{"formula": "CH7F5N4Zr", "sg": "Pnma, orthorhombic", "xc": "r2SCAN+rVV10", "electron effective mass [m_e]": 16.00}
{"formula": "CuMoF6", "sg": "I4/mmm, tetragonal", "xc": "r2SCAN+U", "electron effective mass [m_e]": 1.50}
{"formula": "C12H23Al2NO", "sg": "P-1", "xc": "r2SCAN+rVV10", "average volume of nitrogen atoms by Bader partitioning [Å^3]": 14.9, "average volume of hydrogen atoms by Bader partitioning [Å^3]": 6.9, "average volume of aluminum atoms by Bader partitioning [Å^3]": 4.8, "average volume of carbon atoms by Bader partitioning [Å^3]": 12.6, "average volume of oxygen atoms by Bader partitioning [Å^3]": 11.7}
{"formula": "Ca2Ir2In3", "sg": "C2/m, monoclinic", "xc": "r2SCAN meta-GGA", "average volume of calcium atoms by Bader partitioning [Å^3]": 14.2, "average volume of iridium atoms by Bader partitioning [Å^3]": 28.8, "average volume of indium atoms by Bader partitioning [Å^3]": 23.3}
{"formula": "SrPt5Si2", "sg": "Immm, orthorhombic", "xc": "r2SCAN meta-GGA", "bulk modulus B [GPa]": 162}
{"formula": "UIrAl", "sg": "P-62m, hexagonal", "xc": "r2SCAN meta-GGA", "g(EF) [per eV per atom]": 0.60}
{"formula": "TaNbO4", "sg": "P2/c, monoclinic", "xc": "r2SCAN meta-GGA", "450 nm reflectance [%]": 22, "550 nm reflectance [%]": 31, "633 nm reflectance [%]": 32, "650 nm reflectance [%]": 32}
{"formula": "CoPdPt2", "sg": "R-3m, rhombohedral", "xc": "r2SCAN meta-GGA", "computed band gap Eg [eV]": 0.00}